r2SCAN shifted to the HSE06 gap gives cubic InGdF6 [Fm-3m, no. 225] a n∞ of 1.38, an ε_inf of 1.91, a refractive index n (λ = 589 nm) of 1.39, an Abbe number (νd) of 88, a direct absorption onset at α = 1 μm⁻¹ of 8.25 eV and a calculated optical absorption onset relative to Eg of 0.30 eV.

r2SCAN+U shifted to the HSE06 gap gives spinel zinc ferrite [Fd-3m, no. 227] a n∞ of 2.15, an ε_inf of 4.64, a refractive index n (λ = 589 nm) of 2.25, an Abbe number (νd) of 14, a direct absorption onset at α = 1 μm⁻¹ of 3.08 eV and a calculated optical absorption onset relative to Eg of 0.24 eV. Experimentally, ZnFe2O4 (Fd-3m) has a refractive index of 2.36 (franklinite, at 671 nm, approximate, Li light, natural mineral).

r2SCAN shifted to the HSE06 gap predicts that orthorhombic MgPbCaO4 [Imma, no. 74] has a n∞ of 1.96, an ε_inf of 3.83, a refractive index n (λ = 589 nm) of 2.03, a Δn(λ → ∞) of 0.120, an optical birefringence at 589 nm of 0.137 and a direct absorption onset at α = 1 μm⁻¹ of 3.16 eV.

r2SCAN shifted to the HSE06 gap predicts that triclinic MoSmO4Br [P-1, no. 2] has a n∞ of 2.00, an ε_inf of 4.02, a refractive index n (λ = 589 nm) of 2.06, a Δn(λ → ∞) of 0.158, an optical birefringence at 589 nm of 0.176 and an Abbe number (νd) of 25.

r2SCAN+rVV10 shifted to the HSE06 gap predicts that triclinic C8H12O3 [P-1, no. 2] has a n∞ of 1.59, an ε_inf of 2.51, a refractive index n (λ = 589 nm) of 1.60, a Δn(λ → ∞) of 0.094, an optical birefringence at 589 nm of 0.099 and an Abbe number (νd) of 66.

r2SCAN+U+rVV10 shifted to the HSE06 gap predicts that triclinic C4H4Mn3O10P2 [P-1, no. 2] has a n∞ of 1.70, an ε_inf of 2.89, a refractive index n (λ = 589 nm) of 1.72, a Δn(λ → ∞) of 0.075, an optical birefringence at 589 nm of 0.082 and an Abbe number (νd) of 50.

r2SCAN shifted to the HSE06 gap gives orthorhombic Ti3SrRa2O9 [Cmm2, no. 35] a n∞ of 2.20, an ε_inf of 4.85, a refractive index n (λ = 589 nm) of 2.28, a Δn(λ → ∞) of 0.062, an optical birefringence at 589 nm of 0.087 and an Abbe number (νd) of 21.

r2SCAN shifted to the HSE06 gap gives monoclinic AmCa2Na3O6 [C2/m, no. 12] a n∞ of 1.88, an ε_inf of 3.53, a refractive index n (λ = 589 nm) of 1.93, a Δn(λ → ∞) of 0.093, an optical birefringence at 589 nm of 0.107 and an Abbe number (νd) of 21.

r2SCAN shifted to the HSE06 gap predicts that monoclinic NpLiF5 [C2/c, no. 15] has a n∞ of 1.45, an ε_inf of 2.10, a refractive index n (λ = 589 nm) of 1.46, a Δn(λ → ∞) of 0.029, an optical birefringence at 589 nm of 0.030 and an Abbe number (νd) of 70.

r2SCAN+U shifted to the HSE06 gap gives monoclinic CrZnP2O7 [P21/c, no. 14] a n∞ of 1.68, an ε_inf of 2.81, a refractive index n (λ = 589 nm) of 1.69, a Δn(λ → ∞) of 0.037, an optical birefringence at 589 nm of 0.039 and an Abbe number (νd) of 64.

r2SCAN shifted to the HSE06 gap predicts that monoclinic AgTeO4 [C2/c, no. 15] has a n∞ of 2.58, an ε_inf of 6.67, a refractive index n (λ = 589 nm) of 4.14, a Δn(λ → ∞) of 1.054, an optical birefringence at 589 nm of 2.589 and a direct absorption onset at α = 1 μm⁻¹ of 1.86 eV.

r2SCAN+rVV10 shifted to the HSE06 gap gives SiAs2 [C2/m] a n∞ of 3.26, an ε_inf of 10.6, a refractive index n (λ = 589 nm) of 3.70, a Δn(λ → ∞) of 0.187, an optical birefringence at 589 nm of 0.351 and a direct absorption onset at α = 1 μm⁻¹ of 1.54 eV.

r2SCAN+U shifted to the HSE06 gap gives monoclinic Co3K2O6 [C2, no. 5] a n∞ of 2.27, an ε_inf of 5.13, a refractive index n (λ = 589 nm) of 2.44, a Δn(λ → ∞) of 0.363, an optical birefringence at 589 nm of 0.478 and an Abbe number (νd) of 7.4.

r2SCAN+rVV10 shifted to the HSE06 gap predicts that γ-indium(III) selenide has a n∞ of 2.62, an ε_inf of 6.86, a refractive index n (λ = 589 nm) of 2.98, a Δn(λ → ∞) of 0.085, an optical birefringence at 589 nm of 0.191 and a direct absorption onset at α = 1 μm⁻¹ of 2.11 eV. In the lab, In2Se3 (phase not stated) shows an electronic permittivity of 9.53.

r2SCAN+U+rVV10 shifted to the HSE06 gap gives monoclinic VMn5Cl12 [C2/m, no. 12] a n∞ of 1.83, an ε_inf of 3.33, a refractive index n (λ = 589 nm) of 1.86, a Δn(λ → ∞) of 0.054, an optical birefringence at 589 nm of 0.060 and an Abbe number (νd) of 39.

r2SCAN+rVV10 shifted to the HSE06 gap predicts that monoclinic UPbRb2Se4 [P2/m, no. 10] has a n∞ of 2.36, an ε_inf of 5.56, a refractive index n (λ = 589 nm) of 2.52, a Δn(λ → ∞) of 0.220, an optical birefringence at 589 nm of 0.310 and a direct absorption onset at α = 1 μm⁻¹ of 2.48 eV.